Calculated properties

ZrGeSi4O12 (#5); PBEsol; computed E_g (direct): 4.828 eV